Simulation summary

- Ga2MoO6 [No. 60]: r²SCAN+rVV10 density 6.05 g/cm^3, cohesive energy (E_coh) 5.33 eV atom⁻¹
- Ti2W7N10 [Pm]: r2SCAN meta-GGA E_form -0.73 eV atom⁻¹
- Ca2CrTiO6 [No. 14]: r²SCAN+U incompressibility 193 GPa
- NaSrCaSiO4F [No. 14], (101)-oriented surface: r2SCAN meta-GGA surface energy σ 0.84 J/m²
- YZr2VO8 [No. 13]: r2SCAN meta-GGA shear modulus 58 GPa, Young's modulus E 155 GPa
- LiAg2SbS4 [Pmn21]: r²SCAN+rVV10 E_form -0.43 eV atom⁻¹
- AuReN2 [No. 166], (01-12)-oriented surface: r2SCAN meta-GGA surface energy σ 0.52 J/m²
- WIr [No. 51]: r2SCAN meta-GGA incompressibility 354 GPa
- Zr6Hg6C5 [No. 164], (0001)-oriented surface: r2SCAN meta-GGA surface energy σ 0.30 J/m²
- RbHf3B9 [No. 191]: r2SCAN meta-GGA E_form -0.56 eV atom⁻¹
- LiMn11Ge11O32(SO4) [No. 1]: HSE06 hybrid DFT E_form -1.79 eV atom⁻¹
- Gd7Ti5O20 [No. 26]: r2SCAN meta-GGA E_form -3.57 eV atom⁻¹